Calculated properties

Crystal & Space group & Case & Functional & Typical nearest-neighbour Ga–Ga separation [Å] & Typical d$_{NN}$(Ga→Rh) [Å] & Typical nearest-neighbour Rh–Rh separation [Å] \\
\hline
Rh & Fm$\bar{3}$m, No. 225 & gallium atoms randomly occupying rhodium lattice sites, 12.0 defects per 100 lattice sites & DFT (PBEsol) & 2.84 & 2.61 & 2.65 \\